According to HSE06, the N_O–Cu_i complex in m-HfO2 (charge +1, spin 1/2, on the O site with 3 Hf at a mean 2.08 Å, about C1 symmetry, nucleus: Cu with 1 N at 1.90 Å, 3 O at 1.94 to 1.95 Å and 2 Hf at 2.52 to 2.54 Å, part of the defect and with the most spin) has a Voronoi atomic spin population ρ of 0.579 electrons, an integrated s spin density inside the atomic PAW sphere of 0.002 electrons, a p-projected spin magnetization within the atom's PAW sphere of -0.004 electrons and a N_d↑ − N_d↓ in the atom's PAW sphere of 0.590 electrons.
At the r2SCAN level, Au diffusion along the Σ11 [1-10] symmetric tilt boundary with a (113) boundary plane in fcc Ir (remark: this method missed its lab check) shows a segregation energy from the energetically most favorable site in bulk iridium (negative if exothermic) of -0.43 eV.
At the HSE06 ΔSCF level, an In atom (bonded to 4 O at 2.03 to 2.17 Å; 3.7 Å from the defect's centre; 0.5 Å into the amorphous InGaZnO4 from the interface) at an O vacancy with added N (charge +5; 3.5 Å into the amorphous InGaZnO4 from the interface) in a stack of amorphous InGaZnO4 capped with amorphous Al2O3 (remark: atoms' shifts narrowly missed their lab check; one small model of the interface; includes a wider rearrangement of the stack; an unsure alignment; atoms move off their sites; the defect has rebonded away from its first site) shows an In 3d CLS vs. mean BE inside defect-free a-InGaZnO4 of 1.75 eV.
According to PBEsol on r2SCAN geometries, a lattice P atom given an initial recoil energy in GaP (F-43m) (PKA coordinated by 4 Ga, 144-atom supercell, 0 K, recoil direction [0.32 -0.48 1], 26° from the direction to a bonded neighbor, impact parameter 1.0 Å with the Ga atom 2.1 Å ahead, single trajectory, PKA energy 39.1 eV) (remark: not checked against measurements) has an excess energy of the relaxed damaged cell over the undamaged cell of 4.58 eV.